Calculated properties

## C14H14Cl2CuN2 [P-1]
r2SCAN+rVV10 results
hole effective mass along a direction 4° from [1−10]: 1.7 m_e
mh* (9° from c*): 20 m_e
hole effective mass along a direction 14° from [110]: 38 m_e

## TlBa2PrCu2O7 [P4/mmm]
r2SCAN results
mh (∥ ab): 0.38 m_e

## CdNi4O8 [R-3m]
r2SCAN+U results
mh (∥ ab): 1.1 m_e
hole effective mass along c: 1.2 m_e

## NaCaRhCl6 [P-31c]
r2SCAN+rVV10 results
mh (∥ ab): 6.2 m_e
hole effective mass along c: 3.9 m_e